Q: What does HSE give for CuFeBr2Cl2 (C2)?
A: The calculated Eg is 2.01 eV.

Task: estimate the r2SCAN+U+rVV10 result for Fe2GaCl8 (Cm).
Answer: average atomic basin volume of iron from Bader analysis 12.2 Å3, average atomic basin volume of gallium from Bader analysis 9.2 Å3 and average atomic basin volume of chlorine from Bader analysis 30.5 Å3

Task: estimate the r²SCAN result for Sc4Zn2Ga5 (P2/m).
Answer: mean Bader charge on scandium atoms 1.43 e, mean Bader charge on zinc atoms -0.81 e and mean Bader charge on gallium atoms -0.82 e

Q: What does r²SCAN give for FeCo2Ir (P4/mmm)?
A: The average atomic basin volume of iron from Bader analysis is 10.8 Å3, the average atomic basin volume of cobalt from Bader analysis is 10.6 Å3 and the average atomic basin volume of iridium from Bader analysis is 17.4 Å3.

Task: estimate the r²SCAN result for CrNiRh intermetallic (Imm2).
Answer: electron occupation of the 3d subshell per chromium atom 5.0, mean energy of the filled chromium 3d states measured from the Fermi level -2.25 eV, electron occupation of the 3d subshell per nickel atom 8.8, mean energy of the filled nickel 3d states measured from the Fermi level -1.86 eV, electron occupation of the 4d subshell per rhodium atom 8.3 and mean energy of the filled rhodium 4d states measured from the Fermi level -3.06 eV

Task: estimate the r²SCAN result for Na7O2Br3 (I4/mmm).
Answer: mean Bader charge on sodium atoms 0.85 e, mean Bader charge on oxygen atoms -1.61 e and mean Bader charge on bromine atoms -0.91 e

Q: What does r2SCAN+U give for Ba2CuZnCr2F14 (C2/c)?
A: The E_form is -3.18 eV atom⁻¹.

Q: What does HSE give for C17H15NO4S (P-1)?
A: The calculated Eg is 3.77 eV.

Q: What does r2SCAN+rVV10 give for CsSnBrCl2 (I4/mcm)?
A: The average atomic basin volume of cesium from Bader analysis is 40.5 Å3, the average atomic basin volume of tin from Bader analysis is 21.7 Å3, the average atomic basin volume of bromine from Bader analysis is 40.8 Å3 and the average atomic basin volume of chlorine from Bader analysis is 34.6 Å3.

Q: What does r2SCAN+rVV10 give for Ba4BiAsCl2 (P2/m)?
A: The average electron effective mass is 0.47 m_e.

Q: What does r²SCAN give for the rubidium barium zinc oxide Rb2BaZn2O4 (C2/m)?
A: The average atomic basin volume of rubidium from Bader analysis is 27.1 Å3, the average atomic basin volume of barium from Bader analysis is 23.6 Å3, the average atomic basin volume of zinc from Bader analysis is 13.3 Å3 and the average atomic basin volume of oxygen from Bader analysis is 16.8 Å3.

Task: estimate the r²SCAN result for MgCuIn intermetallic (P-62m).
Answer: imaginary dielectric function ε2 (interband only) at 3 eV 8.9 and imaginary dielectric function ε2 (interband only) at 5 eV 3.3

Task: estimate the HSE result for Ba2Ca2As2O (I4/mmm).
Answer: calculated smallest direct gap 1.08 eV, calculated Eg^SOC 0.96 eV and calculated smallest same-k valence-to-conduction gap with SOC 0.96 eV

Task: estimate the r²SCAN result for the barium aluminum nitride Ba3Al2N4 (C2/c).
Answer: hole effective mass perpendicular to the bc plane 1.1 m_e, effective mass of holes in the c direction 1.9 m_e and effective mass of holes in the b direction 3.4 m_e

Q: What does r²SCAN give for the yttrium gold silicide YAu3Si2 (C2/m)?
A: The color coordinate L* is 77, the CIELAB a* is 1, the CIE b* is 4 and the chroma C* is 4.

Q: What does r²SCAN give for La3NiPd intermetallic (P21/m)?
A: The imaginary dielectric function ε2 (interband only) at 3 eV is 10 and the imaginary dielectric function ε2 (interband only) at 5 eV is 5.8.